Calculated properties

PBEsol on HSE06 geometries run on aluminum nitride (AlN), boron–calcium complex (B(Al)–Ca(Al)), charge +1, spin 1, about C1 symmetry, nucleus: Al with 4 N at 1.87 to 1.90 Å, 4.31 Å from the atom with the most spin (remark: the isotropic part lacks core polarization) finished: isotropic ²⁷Al HFCC = -9.90 MHz, b(²⁷Al) = (A_∥ − A_iso)/2 = 0.30 MHz
DD-PBE0 on HSE06 geometries run on θ-alumina in C2/m, No. 12, magnesium at the aluminum position, charge +1, spin 1, on the Al site with 6 O at a mean 1.93 Å, about Cs symmetry, nucleus: Al with 4 O at 1.73 to 1.83 Å, 1.83 Å from the atom with the most spin, mean of 2 alike (remark: the isotropic part lacks core polarization) finished: isotropic ²⁷Al HFCC = -11.7 MHz, b(²⁷Al) = (A_∥ − A_iso)/2 = 0.68 MHz